MS-PBEl gives BaSrSi (F-43m) (remark: doubtful) an orientationally averaged effective hole mass (harmonic average) of 0.705 m_e.
DFT-r2SCAN predicts that Hf<sub>4</sub>Pd (I4/mmm) (on the lattice of Ti4Pd) has a frequency of the lowest Γ-point optical mode (negative values denote imaginary frequencies) of 91.54 cm^-1.
DFT-HSE06 predicts that Au<sub>3</sub>Al<sub>2</sub>RhS<sub>6</sub> (C2/m) has a calculated band gap of 2.42 eV.
DFT (LDA) predicts that CsCuCdSe<sub>2</sub> (Cmme) has an electron effective mass m* of 0.25 m_e.
PET-OMat-S (machine-learned potential) predicts that CaLaCoNi (Amm2) has a frequency of the lowest Γ-point optical mode (negative values denote imaginary frequencies) of 70.51 cm^-1.
r²SCAN+D3(BJ) predicts that Hf2SSeTe2 (Pm) has a frequency of the lowest Γ-point optical mode (negative values denote imaginary frequencies) of 64.45 cm^-1.
DFT-HSE06 gives TaNb<sub>2</sub>AlB<sub>8</sub> (P6/mmm) (remark: doubtful: it includes the strain energy of another functional's geometry) a formation energy from the elements of -0.59 eV per atom.
DFT-HSE06 predicts that RhSn2 (Fm-3m) (+2% biaxial strain in the (001) plane) has a frequency of the lowest Γ-point optical mode (negative values denote imaginary frequencies) of 129.4 cm^-1.